rVV10 run on TiMo3Se2Te6 (space group No. 156), -1% [1-100] uniaxial strain finished: atomic volume = 25.5 A^3/atom
PBEsol run on ScInSe2 (space group No. 8) finished: atomic volume = 24.3 A^3/atom
PET-MAD-S 1.6 (machine-learned potential) run on Ta5MoSi2 (space group No. 115) finished: atomic volume = 16.2 A^3/atom
SevenNet-0 (machine-learned potential) run on Ti5SiMo2Ru4 (space group No. 139) finished: atomic volume = 14.7 A^3/atom
PBEsol run on Cs2NaIrCl6 (space group No. 225), -0.8% [110] uniaxial strain finished: atomic volume = 26.5 A^3/atom
r2SCAN+SOC run on ZrTi2Ru (space group No. 99) finished: atomic volume = 17.3 A^3/atom
HSE06 run on ScBiS3 (space group No. 161), -1.6% [1-100] uniaxial strain finished: atomic volume = 23.8 A^3/atom
r2SCAN run on Pb3Si2C3 (space group No. 42) finished: atomic volume = 19.7 A^3/atom